GaAu₂Mg₃ (Immm) | DFT (r2SCAN) | per-atom electron population of the occupied Au(5d) states: 9.8 | band center ε_5d − E_F of occupied Au states: -5.24 eV | per-atom electron population of the occupied Ga(4s) states: 1.6 | band center ε_4s − E_F of occupied Ga states: -6.44 eV | per-atom electron population of the occupied Ga(4p) states: 3.1 | band center ε_4p − E_F of occupied Ga states: -3.33 eV